| Crystal | System | Method | Remark | Bader charge of the reacting Ru atom at the transition state [e] | Bader charge of the reacting Si atom at the transition state [e] | Bader charge of the reacting N atom at the transition state [e] |
|---|---|---|---|---|---|---|
| bare Ru(0001) surface | reaction SiMe2(nBu)(NMe2) → SiMe2(nBu)* + NMe2* (SiMe2(nBu)(NMe2) = butyl(dimethylamino)dimethylsilane), 1.01 nm² periodic slab model | r²SCAN+rVV10 | crowded by its periodic images | 0.16 | 2.58 | -1.30 |